DFT results

We ran PET-OMAD-S (machine-learned potential) on cubic In4SbAs3 (Pm-3m, No. 221) and found that its G_VRH is 20.68 GPa, its VRH-averaged elastic modulus E is 55.47 GPa, its highest phonon frequency at q = 0 for the cell used in the calculation is 171.6 1/cm, its mixing energy relative to InAs and InSb in the Fm-3m structure is 30.34 meV/atom and its polycrystalline Poisson's ratio ν (Hill average) is 0.341.

We ran GFN1-xTB (tight binding) on orthorhombic Al3P2As (Imm2, No. 44) and found that its G_VRH is 35.37 GPa, its VRH-averaged elastic modulus E is 90.71 GPa, its polycrystalline Poisson's ratio ν (Hill average) is 0.282, its Vickers hardness HV from an empirical formula is 5.341 GPa, its vL (polycrystal) is 6.437 km s⁻¹ and its transverse sound velocity vt of the polycrystalline aggregate is 3.546 km s⁻¹.